crystal; space group; system; experimental value; functional; remark; E_vac − E_CBM [eV]
Bi2InSbTe6; Cm; two-dimensional (2D) nanosheet, 2 ML; -; r2SCAN+D3(BJ); doubtful; 4.5
Pb2SSe; R-3m; (11-20) surface, 8.5 Å film; -; PBEsol; -; 3.5
(010)-oriented Ga2AlAs2Sb surface; Imm2; 10.3 Å thick layer; -; PBEsol+D3(BJ); -; 4.3
(11-20)-oriented ordered In0.5Ga0.5As surface; P3m1; 8.4 Å thick layer; -; LDA; -; 4.2
Ga4TeSeS2; -; sheet; -; LDA; -; 4.2
rhombohedral WS2; -; two-dimensional (2D) nanosheet, 2 ML; -; r2SCAN; doubtful; 4.0
ordered W0.5Mo0.5Te2; C2/m; two-dimensional (2D) nanosheet, 2 ML; -; LDA; -; 4.0
(100)-oriented CsPbBr3 surface; I4/mcm; 11.9 Å thick layer; -; PBE; -; 3.3
Bi3SbS6; -; two-dimensional (2D) nanosheet; -; PBE0@PBE; doubtful; 3.8
GeO2; -; slab cut parallel to the (0001) plane, ≈10 Å thick, O → Se substitution at the outermost O sites; -; PBEsol; -; 5.3
(110)-oriented 3C-SiC surface; -; 10.8 Å film with H-terminated surfaces; -; HSE06@PBE; -; 2.9
(010)-oriented LaTaO4 surface; P2/c; 11.3 Å thick layer; -; PBEsol; -; 3.0
SiO2; -; slab cut parallel to the (0001) plane, ≈7 Å thick, O → S substitution at the outermost O sites; -; PBE; -; 4.2
(0001)-oriented SnO2 surface; P3221; 8.3 Å thick layer; SnO2 (P42/mnm): electron affinity = 4.3 eV; SCAN; -; 5.6
(11-20)-oriented CuAl2SiN4 surface; P-6m2; 6.3 Å thick layer; -; PBEsol; -; 4.8
InGaS2; -; sheet; -; HSEsol; -; 4.0
(110)-oriented cubic K3Sb surface; -; 11.6 Å thick layer; K3Sb (cubic, Fm-3m): electron affinity = 0.9 eV (p-type); optB88-vdW; -; 1.4
CdGeN2; P3m1; (11-20) surface, 4.9 Å film; -; PBEsol; -; 5.1
(11-20)-oriented ordered ZnS0.5Se0.5 surface; R3m; 7.8 Å thick layer; -; HSE06@PBE; -; 3.3
CsCl-type CsI; Pm-3m; (110) surface, 9.6 Å film; CsI (Pm-3m): electron affinity = 0.1 eV; PBE; -; 1.5
(110)-oriented tetragonal AgGaS2 surface; -; 10.2 Å thick layer; -; PW91; -; 4.4
(001)-oriented MgF2 surface; Pa-3; 7.4 Å thick layer; -; PBEsol; -; 2.6
(11-20)-oriented ordered MgS0.5Se0.5 surface; P3m1; 4.1 Å thick layer; -; PBE; -; 3.2
ordered InSe0.5S0.5; R3m; two-dimensional (2D) nanosheet, 2 ML; -; PBE+D3(BJ); -; 4.6
Bi2Sb2SeTe5; Pm; two-dimensional (2D) nanosheet, 1 layer thick; -; LDA; doubtful; 4.5
Sn2Ge3S7Se3; -; two-dimensional (2D) nanosheet; -; HSE03; doubtful; 5.4
(11-20)-oriented Ga3Al2PAs4 surface; R3m; 8.1 Å thick layer; -; PBE+D3(BJ); -; 3.9
(001)-oriented ordered Sc0.5Al0.5N surface; I41/amd; 6.3 Å thick layer; -; PBEsol; -; 2.4
(100)-oriented KMgBi surface; P4/nmm; 7.3 Å thick layer; -; HSE06@PBE; -; 3.0
(100)-oriented ordered Hf0.5Ti0.5O2 surface; P-421m; 9.5 Å thick layer; -; HSEsol; -; 4.2
(010)-oriented ordered Hf0.5Zr0.5O2 surface; P21/m; 7.2 Å thick layer; -; PBE; -; 2.2
(110)-oriented zinc-blende AlAs surface; -; 12.0 Å thick layer; AlAs (F-43m): electron affinity = 3.5 eV (approximate value); r2SCAN; -; 4.2